DFT results

Compound; System; Theory; Remark; Infrared band strength per cell, summed over the two in-plane axes [km/mol]
one-third dissociated H2S monolayer on zinc-blende ZnS(110) (one molecule per surface Zn, fragments SH and H); band of the scissor of SH2 bonded to Zn (3 modes per cell) at the reacting site before the step S-H* + HfCl4 → S-HfCl3* + HCl, slab model with a cell area of 1.2 nm²; DFT (PBEsol); "not checked against measurements; rough, from few k-points"; 310